Within GGA-PBEsol, CdMg₃O₄ in P4/nmm (remark: without LO-TO splitting) is found to have a highest Γ-point phonon frequency of 671 cm⁻¹.
β-MoGe₂ in I4/mmm (+1.6% uniaxial strain along [001]) was studied in HSEsol, where its computed band-gap energy equals 0.0 eV. Measurements on unstrained MoGe2 (phase not stated) find a band gap of 0 eV (metallic, no gap).
Al₄Ni₂ScY in Amm2 was studied in r²SCAN, where its E_form equals -0.7 eV atom⁻¹.
Within HSE, HfSeH₂ in R3m (-2.25% biaxial strain in the (0001) plane, other dimensions held) is found to have a computed band-gap energy of 1.0 eV.
Within MACE-MPA-0 (machine-learned potential), AlGa₃As₄ in Cm is found to have a lowest zone-center optical phonon frequency (negative if imaginary) of 56.30 cm⁻¹.
Within r²SCAN, In₃Ir₂ in P-3m1 is found to have a phonon contribution to the basal-plane electrical resistivity at room temperature of 14.55 μΩ·cm, a phonon-limited electrical resistivity ρ_c at room temperature of 30.23 μΩ·cm, an electron-phonon mass enhancement parameter λ of 0.437 and an electronic mean free path at room temperature of 7.045 nm.
Ga₂Fr₂Sb₂O in C2/m was studied in r2SCAN+D3(BJ)-ATM, where its cell volume per atom equals 31 A^3/atom.
AlZn₃Y₂ in Cm was studied in GGA-PBEsol (remark: without LO-TO splitting), where its highest Γ-point phonon frequency equals 301 cm⁻¹.
Be2HgSSe2 in Cmc21 was studied in PBE0, where its θ_D from the mean sound velocity equals 325.0 K.
Within GGA-PBEsol, Hf2TiN2 in R-3m is found to have a C44 of 112.0 GPa, a Voigt-Reuss-Hill Poisson ratio ν_VRH of 0.260, a longitudinal wave speed c_L in a polycrystal of 5.689 km/s, a transverse sound velocity v_t of the polycrystalline aggregate of 3.242 km/s and a θ_D from the mean sound velocity of 459.1 K.
Within MACE-MPA-0 (machine-learned potential), Sn₂Pb₂In₄K₃Rb in I4mm is found to have an E_form of -0.2 eV atom⁻¹.
AlPt₂La₂ in Immm was studied in GGA-PBEsol, where its lowest zone-center optical phonon frequency (negative if imaginary) equals 81.73 cm⁻¹.